Simulation summary

At the r2SCAN+rVV10 level, t-phase ZrO<sub>2</sub> (space group P42/nmc) with 6.25 cation% Ge and 6.25 cation% Ce (stress-free, one quasi-random Zr28Ge2Ce2O64 cell) shows an effective coordination number of Ge of 4.0, a mean bond length of Ge of 1.791 Å, an effective coordination number of Zr of 6.9, a mean bond length of Zr of 2.160 Å, an effective coordination number of Ce of 7.8 and a mean bond length of Ce of 2.304 Å.
According to r2SCAN on HSE06 geometries, a defect pair of a Ca substitutional on Al and an Y substitutional on Al in wurtzite AlN (charge +1, spin 1, about Cs symmetry, nucleus: N with 4 Al at 1.85 to 1.90 Å, 2.79 Å from the atom with the most spin, mean of 2 alike) (remark: the sign means little, as η is near 1) has a quadrupole coupling eQVzz/h of ¹⁴N of 0.16 MHz.
According to r2SCAN on HSE06 geometries, a defect pair of a Na substitutional on Mg and the Mg vacancy in MgO (space group Fm-3m) (charge -1, spin 1, about C2v symmetry, nucleus: Mg with 6 O at 2.04 to 2.15 Å, 2.15 Å from the atom with the most spin, mean of 4 alike) (remark: the isotropic part lacks core polarization) has an isotropic ²⁵Mg hyperfine coupling a of 1.17 MHz and an axial ²⁵Mg hyperfine coupling b (A∥ = a + 2b) of -0.07 MHz.
According to r2SCAN-D4/SMD//B3LYP-D4, the aqueous oxidation of the Si-Ge bond of Si(OH)-Ge at a corner of a ten-atom cage cut from silicon and capped with H, as on a (111) face, with Si elsewhere (a cluster model of SiGe) by HO2⁻ (3 further explicit waters, etchant at 1 mol/L, multistep oxidation) (remark: this method missed its lab check; the change with temperature is unreliable; ωB97M-V's barriers for Ge and SiGe are far above those from measured etch rates) has a log10 of the Eyring rate per bond in s⁻¹ (80 °C, 1 mol/L of etchant) of 5.8.
At the PBEsol on HSE06 geometries level, a defect pair of a Ca substitutional on Ga and a Mn substitutional on Ga in hexagonal GaN (charge -1, spin 2, about Cs symmetry, nucleus: Mn with 4 N at 1.87 to 2.04 Å, part of the defect and with the most spin) shows a net spin on the atom (in its Voronoi cell) of 3.504 electrons.
At the BEEF-vdW on rev-vdW-DF2 geometries level, an ordered monolayer of the thiol C6H6S (R-SH → RS* + ½ H2, R = phenyl) on clean copper (110) surface (3.19 molecules per nm², 2 per cell) (remark: this kind of calculation missed its lab check; without the metal adatoms that real thiolates bind; such changes were mostly too negative; a thicker slab binds a little more weakly; a ring has leant over, and binds through its carbons) shows a change in work function on coating of -0.42 eV.
At the HSE06 on r2SCAN geometries level, O interstitial at the C-core 30° basal Shockley partial dislocation in CSi (space group P6<sub>3</sub>mc) (4H polytype, Burgers vector 1/3⟨1-100⟩, line along ⟨11-20⟩, glide plane (0001), core structure: glide set, with its core atoms paired along the line, one defect per 12.3 Å of line) (remark: the same calculation in r2SCAN missed its lab check in Si; the core shifts or is rebuilt, so it depends on the defects' spacing) shows a binding energy to the dislocation (positive if they attract, charge 0) of 2.38 eV and a binding energy to the dislocation (positive if they attract, charge -2) of 3.56 eV.
At the DFT (r2SCAN) level, an In atom (bonded to 6 O; 3.77 Å from the defect) at an O vacancy holding one H (charge -1; as H on metal; the missing O was bonded to 3 In and 1 Ga; nearest metals In at 2.2 Å, In at 2.6 Å, Ga at 2.7 Å, In at 2.8 Å and In at 3.3 Å) in amorphous In-Ga-Zn oxide (In:Ga:Zn = 5:1:6) (remark: such values missed their lab check, which had only other elements; a learned potential made the glass; it may ionize in a larger cell; metals trap two of the electrons, and in HSE06 such forms are almost never as stable as charge +1) shows a quadrupole coupling C_Q of ¹¹⁵In of 206 MHz and a field-gradient asymmetry η of 0.45.
At the RPBE + harmonic transition-state theory on rescaled rev-vdW-DF2 geometries and vibrations level, inward diffusion of F at the Al-terminated RuAl(100) surface (the most weakly bound atom of an adsorbed layer of 9.8 F atoms/nm² (7 per cell), with the others left on the surface, from its most stable site on the surface to that up to 2.15 Å deep) (remark: not checked against measurements; rough, as the saddle is mainly a motion of other atoms; the saddle leads to a state with another adatom moved) shows a log10 of the rate constant in s⁻¹ (200 °C) of -15.9, a log10 of the rate constant in s⁻¹ (300 °C) of -10.9 and a log10 of the rate constant in s⁻¹ (400 °C) of -7.4.
According to PBEsol ΔSCF on r2SCAN+rVV10 geometries, a Cl atom (bonded to B, and to Hf of the surface; Cl-B 1.97 Å, Cl-surface Hf 2.62 Å) of intact adsorbed BCl3 on a-HfO<sub>2</sub> with F coverage of 6.7 nm⁻² (coverage 0.84 per nm²) (remark: not checked against measurements; one small patch, and a learned potential made the glass; the surface is metastable, as it has a lower form) has a core-level Cl 2p3/2 binding-energy shift (relative to Cl bonded to B in gaseous BCl3) of -1.78 eV.
At the HSE06 on r2SCAN geometries level, an O atom (bonded to 2 In and 2 Ga at 1.91 to 2.28 Å) in amorphous In-Ga-Zn oxide (In:Ga:Zn = 3:2:1) (defect-free, quenched sample 3) (remark: such values missed their lab check; a learned potential made the glass; the sign means little, as η is near 1) shows a quadrupole coupling C_Q of ¹⁷O of 2.64 MHz.
At the rev-vdW-DF2 level, SiH3Cl adsorbed on Si-terminated TaSi2(10-12) precovered with 3.9 N(CH3)2 per nm² (1.53 nm² cell) (remark: a pose with a barely broken bond is lower; an adsorbed state may be short-lived) shows a net Bader charge on the adsorbate of -0.01 e, a work function change on adsorption of 0.21 eV and a highest harmonic wavenumber of the adsorbate of 2199 cm-1.
According to DD-PBE0 on HSE06 geometries, a defect pair of a La substitutional on Zr and the O vacancy in monoclinic O<sub>2</sub>Zr (charge +2, spin 1/2, on the O site with 3 Zr at a mean 2.09 Å, about C1 symmetry, nucleus: Zr with 7 O at 2.07 to 2.22 Å, 4.37 Å from the atom with the most spin) (remark: the isotropic part lacks core polarization) has an axial ⁹¹Zr hyperfine coupling b (A∥ = a + 2b) of -1.10 MHz.
According to DFT (r2SCAN), the Cl_O defect in amorphous Ga<sub>2</sub>O<sub>3</sub> (at an O site originally bonded to Ga at 1.79 Å, Ga at 1.86 Å, Ga at 1.98 Å) (remark: a learned potential made the glass; not checked against measurements; one site in one model; one of its charges may have a lower form; the ion has left its site, so it's more like an interstitial near a neutral vacancy; includes a lasting rearrangement of the glass) has a transition level below conduction band (+1/-1) of 0.07 eV.
At the r2SCAN+rVV10//rev-vdW-DF2 level, the reaction Pt(acac)* + O* → Pt* + CH3C(O)2CHC(CH3)O* on Pt(111) (acac: acetylacetonate) (remark: the same calculation in rev-vdW-DF2 missed its lab check; the path may rise further; the barrier may be too low, as DFT didn't follow the whole path; only an estimate, as no saddle converged) shows an activation barrier from the separately adsorbed reactants of 1.62 eV.
At the HSE06 on r2SCAN geometries level, an In atom (neighbours O at 2.13, 2.14 and 2.32 Å; nearest metal Zn at 2.88 Å; 2.36 Å from the defect) with the most spin in its sphere at an O vacancy holding one H (charge 0; as H on metal; the missing O was bonded to 3 In and 1 Zn; nearest metals Zn at 1.8 Å, In at 2.2 Å, In at 2.4 Å, In at 2.4 Å and Ga at 3.7 Å) in InGaZnO<sub>4</sub> in the amorphous state (remark: not checked against measurements; a learned potential made the glass; it may ionize in a larger cell; this method's Ga and In couplings were 30 to 70% too small in two measured radicals; the isotropic part lacks core polarization; this form is never the stable one in HSE06) shows an isotropic ¹¹⁵In hyperfine coupling of 6780 MHz, a principal ¹¹⁵In hyperfine value (smallest in size) of 6718 MHz, a principal ¹¹⁵In hyperfine value (middle in size) of 6721 MHz and a principal ¹¹⁵In hyperfine value (largest in size) of 6901 MHz.
At the PBEsol ΔSCF on r2SCAN+rVV10 geometries level, an O atom (in C9H17N2O3Zr; bonded to 2 O) of the adsorbed product of the step O-Zr(C5H5)(NMe2)2* + O3 → O-Zr(NMe2)2(C5H5O3)* (earlier: ZrCp(NMe2)3 binds at O-H and loses NMe2 as HNMe2) on α-cristobalite SiO2(101) with 4.9 single silanols per nm² (coverage 0.61 per nm²) (remark: its lab check passed, but had no case like this; the product may have lower forms; less sure, as electrons probably drifted into a level that the hole pulls down) shows a core-level O 1s binding energy (from the vacuum level of the adsorbate-free surface, calibrated to one measured line) of 540.07 eV and a core-level O 1s binding-energy shift (relative to the substrate's own line) of 2.13 eV.
According to r2SCAN+rVV10//rev-vdW-DF2, the reaction Ru(chd)(CO)3* → Ru(CO)3* + chd* on Ru(10-15) precovered with 5.9 CO per nm² (1.69 nm² cell, chd: 1,3-cyclohexadiene) (remark: the same calculation in rev-vdW-DF2 missed its lab check on clean surfaces' barriers; the barrier may be far too high, as the path may not begin at the reactant's lowest pose; the clean surface was searched harder than the layer; it binds differently on the clean surface; DFT didn't follow the whole path; the clean surface's value is doubtful) has an energy of the transition state less that on the clean surface, both relative to the gas of 0.67 eV.
According to PBE0-D3(BJ)//ωB97X-D3(BJ), the gas-phase dissociation Mg(SiMe3)Cl → MgCl + SiMe3 (remark: not checked against measurements) has a bond dissociation energy at 0 K of 2.31 eV.
According to rev-vdW-DF2, N-terminated ε-TaN(10-11) with one Ta atom 0.9 Å below the surface replaced by Pt (remark: this method missed its lab check on pure metals; a host atom moved far off its site) has a substitution energy (Pt taken from solid Pt, Ta returned to solid Ta) of 2.19 eV and a segregation energy (from the like site 3.3 Å deep, negative if this site is favored) of -1.70 eV.
According to DFT (r2SCAN), Sc-doped wurtzite Zn<sub>0.67</sub>Mg<sub>0.33</sub>O with Sc on 4.17% of cation sites and charge-compensating vacancies on 2.08% of cation sites (stress-free, one quasi-random Zn29Mg16Sc2O48 cell, lowest unconstrained path found for polarization reversal in 48 formula units) (remark: not checked against measurements) has a switching barrier of 28.3 meV per formula unit.
According to DFT-PBEsol, the band of the C-H stretch of CH bonded to two C and Hf (5 modes per cell) at the reacting site after the step HfCp(NMe2)3 → Hf(C5H5)(NMe2)2* + NMe2* on adsorbate-free Si(100) with tilted dimers in a p(2×2) arrangement (1.2 nm² cell) (remark: the product may have lower forms) has a mean length of the stretching bonds of 1.094 Å.
According to HSE06 on r2SCAN geometries, an O atom (bonded to 2 Ga and 1 Zn at 1.87 to 1.98 Å) in amorphous Ga-Zn-O with Ga:Zn = 5:1 (defect-free, quenched sample 8) (remark: such values missed their lab check; a learned potential made the glass) has a quadrupole coupling C_Q of ¹⁷O of -2.95 MHz.
At the optB88-vdW//rev-vdW-DF2 level, SiH2Cl adsorbed on Si-terminated NiSi2(111) precovered with 9.5 Cl per nm² (1.15 nm² cell) (remark: the same calculation in rev-vdW-DF2 missed its lab check on clean surfaces; the surface itself rearranges; the layer rearranges into a higher form than its reference, and a lower one may exist) shows a formation energy (against SiH4(g), HCl(g) and H2(g)) of -0.32 eV and a change in adsorption energy from the clean surface (positive if weaker) of 1.27 eV.